DFT results

- F in fcc Ir (at the Σ5 (001) twist GB), 1.35 solute atoms/nm²: RPBE (remark: the same calculation in r2SCAN missed its lab check) segregation energy from its most stable site in bulk Ir (negative if bound) (most stable site) -1.49 eV